Simulation summary

* kesterite Ag2ZnSnTe4, +0.75% biaxial strain in the (001) plane: LDA (remark: without LO-TO splitting) highest-frequency Γ mode without LO–TO splitting 183 cm-1
* CuAl2-type Ta2Ni (I4/mcm, No. 140), -1% biaxial strain in the (100) plane: SevenNet-l3i5 (machine-learned potential) (remark: without LO-TO splitting) highest-frequency Γ mode without LO–TO splitting 320 cm-1
* MnCo2Ga3 (P4/mmm, No. 123), -3.6% biaxial strain in the (110) plane, other dimensions held: PET-OMat-S (machine-learned potential) (remark: without LO-TO splitting) highest-frequency Γ mode without LO–TO splitting 292 cm-1
* AgSc4AlSe8 (P-42m, No. 111): SevenNet-l3i5 (machine-learned potential) (remark: without LO-TO splitting) highest-frequency Γ mode without LO–TO splitting 345 cm-1
* Sc2N (P63mc, No. 186): PET-OMat-S (machine-learned potential) (remark: without LO-TO splitting) highest-frequency Γ mode without LO–TO splitting 456 cm-1
* L21 VRu2Si, at 5 GPa: PBEsol (remark: not the ground state; without LO-TO splitting) highest-frequency Γ mode without LO–TO splitting 314 cm-1
* Ti4Al3 (P6/mmm, No. 191): EAM (force field) (remark: doubtful: it relaxed to a cell whose proportions differ from the given one's by over 8%; without LO-TO splitting) highest-frequency Γ mode without LO–TO splitting 410 cm-1
* cubic double perovskite strontium aluminum tantalate: PET-OMat-S (machine-learned potential) (remark: without LO-TO splitting) highest-frequency Γ mode without LO–TO splitting 834 cm-1
* half-Heusler CuMgBi (F-43m, No. 216), at 3 GPa: r2SCAN (remark: without LO-TO splitting) highest-frequency Γ mode without LO–TO splitting 209 cm-1
* TaHfW3 (I4mm, No. 107): SevenNet-l3i5 (machine-learned potential) (remark: without LO-TO splitting) highest-frequency Γ mode without LO–TO splitting 178 cm-1
* Ca2N2F (C2/c), -1% biaxial strain in the (001) plane: PET-OMat-S (machine-learned potential) (remark: without LO-TO splitting) highest-frequency Γ mode without LO–TO splitting 1221 cm-1
* Sn3TeS2Se3 (P3m1, No. 156): rVV10 (remark: without LO-TO splitting) highest-frequency Γ mode without LO–TO splitting 288 cm-1